DFT results

formula	space group	case	theory	remark	specific surface energy [J m-2]
Ag3Cu	P4/nmm	(001) facet, thickness t = 15.3 Å	HSE	doubtful: it includes the strain energy of another functional's geometry	0.83